{"formula": "Zn₄Mg₃S₃Se₄", "sg": "Imm2", "case": "-4.5% biaxial strain in (001), no Poisson relaxation", "xc": "vdW-DF-cx", "hole mass (harmonic mean over directions) [m_e]": 0.465, "energy relative to the unstrained cell [meV/atom]": 40.36, "mean in-plane stress, positive in tension [GPa]": -6.693}
{"formula": "AlGaO₃", "sg": "R3c", "case": "-3% uniaxial strain parallel to [0001]", "xc": "PBE", "lowest optical phonon at the zone centre (negative if imaginary) [cm⁻¹]": 186.1}